Within DFT-r2SCAN, MnNi3Cu4 in C2/m is found to have a resistivity–mean free path product along the worst axis of 16.9 ×10⁻¹⁶ Ω m².
Within DFT-r2SCAN, Sc5PtCu4 in P4/mmm is found to have a resistivity–mean free path product along the worst axis of 16.1 ×10⁻¹⁶ Ω m².